Computed values

compound & case & method & remark & result \\
\hline
amorphous phase of InGaZnO$_4$ (270 K/ps quench) & O atom (bonded to 1 In, 1 Ga and 1 Zn; 3.72 Å from the defect) at an O vacancy (charge 0; the missing O was bonded to 1 In, 1 Ga and 2 Zn; nearest metals Ga at 1.5 Å, Zn at 1.8 Å, In at 2.3 Å, Zn at 2.6 Å and Ga at 3.4 Å) & r2SCAN meta-GGA & not checked against measurements; a learned potential made the glass; the structure isn't a minimum in HSE06; includes a lasting rearrangement of the glass; with the core hole its sign may differ & O 1s binding energy shift in the initial-state approximation, relative to the O mean in the pristine film -0.54 eV; initial-state O 1s core-level shift (CLS) from the same atom's binding energy in the pristine structure -0.02 eV \\
C$_2$H$_2$ on α-cristobalite SiO$_2$(101) with 4.9 single silanols per nm² & coverage 0.61 per nm², intact & RPBE-D3//r²SCAN+rVV10 & the same calculation in r2SCAN+rVV10 missed its lab check; at best metastable, as a reacted form is lower in r2SCAN+rVV10 & binding energy to the surface (negative if bound) -0.30 eV \\
HfO$_2$ (amorphous, 6.7 surface OH per nm²) & surface O atom (bonded to H and Hf, and to Ga of the adsorbate; donating an H bond to O; 1.3 Å below the adsorbate-free surface's top heavy atom) beside intact adsorbed GaMe3, coverage 0.84 per nm² & r²SCAN ΔSCF on r²SCAN+rVV10 geometries & its lab check passed, but had no case like this; one small patch, and a learned potential made the glass & E$_B$(O 1s) (adsorbate-free surface E$_{vac}$ = 0, calibrated to one experimental line) 535.57 eV; O 1s CLS relative to the substrate component 1.22 eV; ΔBE_initial(O 1s) vs. substrate peak 0.40 eV; core-hole screening contribution to the O 1s BE shift relative to the substrate signal 0.82 eV \\